Simulation summary

BaTh(BO3)2 (space group R-3, no. 148) by r²SCAN (remark: with most of the surface rearranged) → mean surface energy of the equilibrium shape 0.62 J/m², share of the equilibrium shape on its main form of face 65 %, flatness of the equilibrium shape 1.06, elongation of the equilibrium shape 1, sphericity of the equilibrium shape 0.90, formation energy of a 5 nm particle -3.164 eV per atom
InSi54As18 (space group P-3m1, no. 164) by r²SCAN → bulk modulus 28 GPa
(010)-oriented CrB-type PrNi surface by RPBE → adsorption energy of N by RPBE -0.64 eV
Y4O3I4 (space group Pmm2, no. 25) by rev-vdW-DF2 → formation energy -2.53 eV/atom
Hf3V11C12 (space group R-3) by r²SCAN → density 7.59 g/cm³, energy above competing phases 107 meV/atom, cohesive energy 6.88 eV/atom, states at Fermi level 0.37 per eV per atom
Cs2CaCdCl6 (space group Fm-3m) by r²SCAN+rVV10 → bulk modulus 34 GPa
Ca2Hf9P12 (space group C2/m, no. 12) by r²SCAN → net magnetic moment 0.00 μB/atom
alpha-tetraphosphorus tetrasulfide (space group C2/c, no. 15) by r²SCAN+rVV10 → shear modulus 8 GPa, Young's modulus 19 GPa